{"formula": "Ir₂YK₃O₉", "sg": "No. 194", "xc": "DFT (r2SCAN)", "magnetization M [Bohr magnetons per atom]": 0.0}
{"formula": "ZnLiK₂F₆", "sg": "No. 225", "xc": "DFT (r2SCAN)", "magnetization M [Bohr magnetons per atom]": 0.1}
{"formula": "Zn₄Mn", "sg": "No. 12", "xc": "DFT (r2SCAN)", "magnetization M [Bohr magnetons per atom]": 0.0}
{"formula": "Pd₂IrY₈", "sg": "No. 12", "xc": "DFT (r2SCAN)", "magnetization M [Bohr magnetons per atom]": 0.0}
{"formula": "USrNa₂S₄", "sg": "No. 119", "xc": "DFT (r2SCAN)", "magnetization M [Bohr magnetons per atom]": 0.2}
{"formula": "TiCsBr₄", "sg": "No. 15", "xc": "r²SCAN+U+rVV10", "magnetization M [Bohr magnetons per atom]": 0.2}
{"formula": "Sc2CoGa", "sg": "P4/mmm", "xc": "DFT (r2SCAN)", "magnetization M [Bohr magnetons per atom]": 0.0}
{"formula": "La3VO5(OH)3", "sg": "P21/m", "xc": "r²SCAN+U", "magnetization M [Bohr magnetons per atom]": 0.1}
{"formula": "RbFeBP2O8(OH)", "sg": "P21/c", "xc": "r²SCAN+U", "magnetization M [Bohr magnetons per atom]": 0.0}
{"formula": "CrMgLu₂O₆", "sg": "No. 2", "xc": "r²SCAN+U", "magnetization M [Bohr magnetons per atom]": 0.0}
{"formula": "InCoCsF₆", "sg": "No. 74", "xc": "r²SCAN+U", "magnetization M [Bohr magnetons per atom]": 0.0}
{"formula": "ZnFeHf₂", "sg": "No. 123", "xc": "DFT (r2SCAN)", "magnetization M [Bohr magnetons per atom]": 0.1}
{"formula": "Al₂Cu₂Ba₃F₁₆", "sg": "No. 4", "xc": "r²SCAN+U", "magnetization M [Bohr magnetons per atom]": 0.0}
{"formula": "Sr3Cu2O7", "sg": "I4/mmm", "xc": "DFT (r2SCAN)", "magnetization M [Bohr magnetons per atom]": 0.0}
{"formula": "NiCo₂Fe", "sg": "No. 67", "xc": "DFT (r2SCAN)", "magnetization M [Bohr magnetons per atom]": 1.8}
{"formula": "RhSrAsO₆", "sg": "No. 149", "xc": "DFT (r2SCAN)", "magnetization M [Bohr magnetons per atom]": 0.0}